Compound	Space group	Case	Theory	Remark	Result
defect complex V_O + 2 H near the heterointerface of an amorphous Al₂O₃ film on amorphous InGaZn₄O₇	-	1.9 Å into the amorphous Al2O3 from interface 1	HISS	one site in one model; a lower structure may be missing; the passivant doesn't stay bonded at the defect; its depth differs with its charge; not checked against measurements	passivation energy with respect to molecular H₂ for EF at midgap of amorphous InGaZn₄O₇ (exothermic < 0) -2.24 eV
sinoite (Si₂N₂O)	-	vacancy on the O sublattice neighboring a vacancy on the O sublattice, charge +2, atom: N with 3 Si at 1.65 to 1.77 Å, 2.7 Å from the defect	HSE06 ΔSCF on r2SCAN geometries	such values missed their lab check	N 1s core-level binding energy shift from the defect-free crystal 2.04 eV
loss of H⁺ from gas-phase BH₂(AsH₃)⁺ leaving neutral BH(AsH₃)	-	-	ωB97M-V//ωB97X-D3(BJ)	not checked against measurements; a ground state's spin is unsure; a species has a lower, rearranged form	D(0 K) 11.34 eV
reaction HCl + Al(OH)₂(OAl(OH)₂(H₂O))(H₂O) → AlCl(OH)₂(H₂O) + Al(OH)₃(H₂O) in water	-	undissociated molecules at 1 mol/L in pure water, no explicit solvent	ωB97M-V/C-PCM//B3LYP-D4	checked against only a few measurements	ΔrG(25 °C) 12.3 kJ/mol
amorphous ternary oxide containing gallium and zinc in a mole ratio of 2 to 1	-	Zn atom (bonded to 4 O; 3.04 Å from the defect) at an O vacancy (charge +2; the missing O was bonded to 1 Ga and 2 Zn; nearest metals Ga at 1.9 Å, Zn at 2.9 Å, Ga at 2.9 Å, Zn at 3.0 Å and Zn at 3.1 Å)	r²SCAN	such values missed their lab check; a learned potential made the glass	⁶⁷Zn quadrupole coupling constant (C_Q) 25.5 MHz; asymmetry ηQ of the quadrupole coupling tensor 0.24
WF₆ on clean InP(110)	-	coverage 0.68 per nm², intact	r2SCAN+rVV10	-	net Bader charge of the adsorbate -0.54 e; adsorption-induced vacuum level shift 0.41 eV
[Ag(C₂H₃N₃)(H₂O)₂]⁺(aq)	-	distorted T-shaped, singlet, ligand bound by 1 ring N, protonated at ring N; ligand, in any protonation state: 1,2,4-triazole	B3LYP-D4/C-PCM with no outer waters	-	distance from the Ag center to the ligand's coordinated ring nitrogen 2.142 Å; r_min(Ag–O_water) 2.250 Å; longest Ag–water bond distance 2.557 Å
clean NiSi(010) (Pnma setting, b the shortest axis)	-	surface Si atom (bonded to 4 Ni and Si, and to Cl of the adsorbate; 0.1 Å above the adsorbate-free surface's top heavy atom) beside reacted WOCl4 (split into Cl3OW (on Ni and Si) and Cl (on Si)), coverage 0.89 per nm²	PBEsol ΔSCF on r2SCAN+rVV10 geometries	its lab check passed, but had no case like this; the thin slab distorts; the surface is metastable, as it has a lower form; other products may be lower	Si 2p3/2 core-level binding energy (CLBE, Fermi-level reference, aligned to one measured peak) 99.97 eV; Si 2p3/2 BE shift from the substrate signal 0.20 eV
amorphous In-Ga-Zn oxide (In:Ga:Zn = 1:4:1)	-	O atom (bonded to 1 In and 2 Ga; 3.31 Å from the defect) at interstitial H (charge -1; as a hydroxyl; nearest metals Ga at 2.4 Å, Ga at 2.5 Å, Ga at 2.9 Å, In at 3.1 Å and Ga at 3.3 Å)	r²SCAN	not checked against measurements; a learned potential made the glass; metals trap two of the electrons, and in HSE06 such forms are almost never as stable as charge +1; without the cell's charged background, about 0.2 eV higher per unit of positive charge; with the core hole its sign may differ	initial-state O 1s core-level binding energy shift relative to the O average in the defect-free film -0.07 eV; defect-induced initial-state shift in the O 1s binding energy of the same atom 0.20 eV
reaction Ir(MeCp)(cod)(g) + 37/2 H2(g) → Ir(s) + 14 CH4(g)	-	cod: 1,5-cyclooctadiene	CCSD(T) with measured sublimation enthalpies	-	ΔHr at 298 K -12.64 eV
gas-phase DI process e⁻ + Mo(OH)₄ → 2e⁻ + Mo(OH)₃⁺ + OH	-	-	PBE0-D3(BJ)//ωB97X-D3(BJ)	not checked against measurements; a ground state's spin is unsure	Eth (thermochemical, 0 K) 11.02 eV
wurtzite AlN	P6₃mc	Si interstitial defect	HSE06	a lower state may be missing; the guest may have taken a host atom's site; this method missed its lab check	highest stable defect charge state 4 e
CH₃-functionalized a-SiO₂ with 4.1 Si-CH₃ sites per nm²	-	C atom (in a molecule with no bond to the surface; bonded to 3 H and C; one of 4 alike) of intact adsorbed Zr(NEtMe)4, coverage 0.69 per nm²	HSE06 ΔSCF on r2SCAN+rVV10 geometries	not checked against measurements; one small patch, and a learned potential made the glass	core-level C 1s binding-energy shift (relative to C bonded to 3 H and C in gaseous Zr(NEtMe)4) -0.82 eV
amorphous Si3N4 with 4.3 NH2 and 4.3 NH per nm²	-	reaction N-H* + SiH3(NiPr2) → N-SiH3* + HNiPr2 (SiH3(NiPr2) = (diisopropylamino)silane), 1.16 nm² cell, gas at 10 Pa	transition-state theory on optB88-vdW//r2SCAN+rVV10	r2SCAN+rVV10 missed its lab check on sticking probabilities; a lower path may exist; its edge-sharing tetrahedra may be unusually reactive; one patch of a glass that a learned potential made; the slab has a lower form	log10 of the net rate per site in s⁻¹ at 150 °C, for this reaction in the absence of competing ones -7.0; log10 of the net rate per site in s⁻¹ at 250 °C, for this reaction in the absence of competing ones -6.1; log10 of the net rate per site in s⁻¹ at 350 °C, for this reaction in the absence of competing ones -5.5; log10 of the net rate per site in s⁻¹ at 450 °C, for this reaction in the absence of competing ones -5.0
α-GaN	-	Mn-on-Ga substitution	r²SCAN	-	net atomic charge of Mn from Bader analysis, defect charge state +2 1.69 e; net atomic charge of Mn from Bader analysis, defect charge state +1 1.63 e; net atomic charge of Mn from Bader analysis, defect charge state 0 1.51 e; net atomic charge of Mn from Bader analysis, defect charge state -1 1.30 e
gas-phase reaction between MoCl₄ and CH₃ yielding MoCl₃ and CH₃Cl by abstraction	-	-	transition-state theory with Eckart tunneling on r2SCAN-D4//ωB97X-D3(BJ)	not checked against measurements	log₁₀ of the second-order rate constant (cm³ molecule⁻¹ s⁻¹) in the infinite-pressure limit at 100 °C -15.6; log₁₀ of the second-order rate constant (cm³ molecule⁻¹ s⁻¹) in the infinite-pressure limit at 200 °C -14.9; log₁₀ of the second-order rate constant (cm³ molecule⁻¹ s⁻¹) in the infinite-pressure limit at 300 °C -14.5; log₁₀ of the second-order rate constant (cm³ molecule⁻¹ s⁻¹) in the infinite-pressure limit at 400 °C -14.1
Al/Ni-terminated NiAl(110) with an adlayer of N atoms	-	0.94 nm² cell	r2SCAN+rVV10//rev-vdW-DF2	not checked against measurements	average formation energy per adsorbate with respect to N₂ gas, 1.1 adsorbates/nm² -0.56 eV
MgSiO₃ glass	-	reaction Mg-O + HF → Mg-F + H-O of one molecule with one Mg-O bond, at one 1.86 Å bond picked for a low transition state, with the attacked Mg bonded to 5 O, and the leaving O to 1 Si and 1 Mg at an angle of 148° to the bond	PBE0-D3(BJ) on r2SCAN+rVV10 geometries	the same calculation in r2SCAN+rVV10 missed its lab check on reaction energies; a learned potential made the glass; the search is unsure in glasses with a metal; the molecule falls apart with no barrier; the attacked bond doesn't fully break	ΔEr with respect to the isolated gas molecule and the empty glass host (exothermic if < 0) -0.73 eV
3-layer stack of MoSi2N4 in AbBcBbA BcCaCcB CaAbAaC stacking	-	sites lettered from the bottom, anions in capitals	optB86b-vdW	not checked against measurements	vdW gap d_vdW between layers 1 and 2 from the bottom (atomic plane to atomic plane) 2.987 Å; vdW gap d_vdW between layers 2 and 3 from the bottom (atomic plane to atomic plane) 2.987 Å
KCu₂Se₂	I4/mmm	r2SCAN structure	LAK	-	average Fermi velocity 3.40 ×10⁵ m/s
Mo native oxide, modeled as a-MoO₃ with 4.1 OH/nm²	-	reaction [C6H6N]* + MoO2Cl2 → Cl* + [C6H6N]MoO2Cl at a full inhibitor layer of aniline (bound by aniline + OH* → C6H6N* + H2O; 2.7 per nm²), 1.46 nm² cell	HSE06-D3(BJ)//r2SCAN+rVV10	not checked against measurements; one patch of a glass that a learned potential made	reaction energy to the adsorbed products, relative to the separated reactants -0.88 eV; reaction energy between isolated reactants and isolated products 0.29 eV
gas-phase reaction S(NMe2)2 → S(NMe2) + NMe2	-	-	ωB97M-V//PBE0-D3(BJ)	not checked against measurements	bond dissociation enthalpy at 298 K 205.3 kJ/mol; free energy change ΔG for the reaction at 298 K, 1 bar 144 kJ/mol; free energy change ΔG for the reaction at 500 K, 1 bar 104 kJ/mol; free energy change ΔG for the reaction at 700 K, 1 bar 64 kJ/mol
amorphous In-Ga-Zn-O (In:Ga:Zn = 5:1:6)	-	Ga atom (bonded to 5 O at 1.86 to 2.14 Å), defect-free, quenched sample 2	HSE06 on r2SCAN geometries	such values missed their lab check; a learned potential made the glass	⁷¹Ga NMR quadrupolar coupling parameter C_Q -23.6 MHz
surface reaction CH₂CHCH(CH₂)O_ads → CH₂CHCHCH₂_ads + O_ads on single-crystal Mo(110)	-	-	RPBE//rev-vdW-DF2	not checked against measurements	reaction energy with each species adsorbed separately -1.93 eV
diamond cubic Si	Fd-3m	Al on Si's site next to interstitial O, charge +1, atom: Si with 1 O at 1.81 Å and 3 Si at 2.33 to 2.48 Å, 1.8 Å from the defect	PBEsol ΔSCF on r2SCAN geometries	such values missed their lab check; one k-point can split like atoms by about 0.3 eV; the frozen core may make Si's shifts 10 to 20% too large	Si 2p core-level binding energy shift from the defect-free crystal 1.42 eV
interstitial H near the interface of amorphous Al2O3 on amorphous InGa3Zn2O8	-	0.9 Å into the amorphous InGa3Zn2O8 from interface 1, bonded to 1 O at charge +1, bonded to 1 Ga + 1 Zn at charge -1	r²SCAN	one site in one model; one charge is only metastable; the glass itself may hold the carrier; its depth differs with its charge; the same calculation in HSE06 missed its lab check	(+1/-1) charge transition level above the VBM of amorphous InGa₃Zn₂O₈ 2.60 eV
Ag	Fm-3m	Se replacing Ag at the coherent twin interface with (111) twin plane	r2SCAN (VASP)	this method missed its lab check	change in fault energy per 1% of sites, estimated for a dilute random solid solution -1.7 mJ/m²
surface-hydroxylated (0001) α-Al₂O₃ (areal density of bridging OH = 15.3 nm⁻²)	-	surface O atom (bonded to 2 Al, and to Ru of the adsorbate; accepting an H bond from O; 0.1 Å below the adsorbate-free surface's top heavy atom) beside the adsorbed product of the step O-H* + Ru(EtCp)2 → O-Ru(EtCp)* + EtCpH, coverage 0.73 per nm²	r2SCAN+rVV10	the product may have lower forms	shortest O–Al bond 1.77 Å; maximum O–Al bond length 1.84 Å; surface–adsorbate O–Ru bond length 2.06 Å; acceptor···H separation in the H bond accepted from O–H 2.14 Å
InGaZnO₄ (amorphous, low density, 4.75 g/cm³)	-	Ga atom (bonded to 4 O; 3.81 Å from the defect) at interstitial H (charge -1; as a hydroxyl; nearest metals Zn at 2.5 Å, In at 2.9 Å, Ga at 3.3 Å, Ga at 3.4 Å and Zn at 3.6 Å)	r²SCAN	not checked against measurements; a learned potential made the glass; it may ionize in a larger cell; metals trap two of the electrons, and in HSE06 such forms are almost never as stable as charge +1; without the cell's charged background, about 0.2 eV higher per unit of positive charge; with the core hole its sign may differ	initial-state Ga 1s core-level binding energy shift relative to the Ga average in the defect-free film -0.24 eV; defect-induced initial-state shift in the Ga 1s binding energy of the same atom 0.02 eV
encounter complex of RhCl(PF₃)₂ and SiH₂Cl₂ en route to the oxidative-addition product Rh(SiH₂Cl)Cl₂(PF₃)₂ in the gas phase	-	singlet	PBE0-D3(BJ)//ωB97X-D3(BJ)	not checked against measurements	ΔH(298 K) relative to separated reactants -72.8 kJ/mol
amorphous In-Ga-Zn-O (In:Ga:Zn = 4:1:1)	-	In atom (bonded to 6 O; 3.74 Å from the defect) at interstitial H (charge -1; as a hydroxyl; nearest metals Ga at 2.5 Å, In at 2.6 Å, In at 2.7 Å, Ga at 2.8 Å and In at 3.1 Å)	r²SCAN	not checked against measurements; a learned potential made the glass; metals trap two of the electrons, and in HSE06 such forms are almost never as stable as charge +1; includes a lasting rearrangement of the glass; without the cell's charged background, about 0.2 eV higher per unit of positive charge; with the core hole its sign may differ	initial-state In 1s core-level binding energy shift relative to the In average in the defect-free film 0.13 eV; defect-induced initial-state shift in the In 1s binding energy of the same atom 0.16 eV
gas-phase dissociative electron attachment e⁻ + GeF4(py) → GeF3(py)⁻ (as loosely held pieces) + F	-	py: pyridine	ωB97M-V//ωB97X-D3(BJ)	not checked against measurements	Eth (thermochemical, 0 K) 1.72 eV